According to r2SCAN, A15 V3Sb (Pm-3n, no. 223) has an absorption cross section per unit volume of a small sphere in water from 400 to 700 nm of 11 μm²/μm³ and an absorption cross section per unit volume of a small sphere in water from 700 to 1350 nm of 3.1 μm²/μm³.
According to r2SCAN, Ni3Hf2Sc (P4/mmm, no. 123) has an absorption cross section per unit volume of a small sphere in water from 400 to 700 nm of 17 μm²/μm³ and an absorption cross section per unit volume of a small sphere in water from 700 to 1350 nm of 9.4 μm²/μm³.
At the r2SCAN level, cubic Laves phase Al2U shows an absorption cross section per unit volume of a small sphere in water from 400 to 700 nm of 12 μm²/μm³ and an absorption cross section per unit volume of a small sphere in water from 700 to 1350 nm of 4.1 μm²/μm³.
At the r2SCAN level, AlGa2Zn5 (Pbam, no. 55) shows an absorption cross section per unit volume of a small sphere in water from 400 to 700 nm of 4.4 μm²/μm³ and an absorption cross section per unit volume of a small sphere in water from 700 to 1350 nm of 0.91 μm²/μm³.